## Bi<sub>2</sub>OSF<sub>2</sub> [#26]
DFT (PBEsol) results
remark: doubtful
effective mass of electrons: 0.61 m0

## Fr2NaAgS2 [C2/m]
hybrid DFT (HSE06) results
effective mass of electrons: 0.36 m0

## PtSnSe [#29]
hybrid DFT (HSE06) results
effective mass of electrons: 0.16 m0

## NaCu<sub>3</sub>ZrSe<sub>2</sub>S<sub>2</sub> [#35]
WC results
effective mass of electrons: 0.28 m0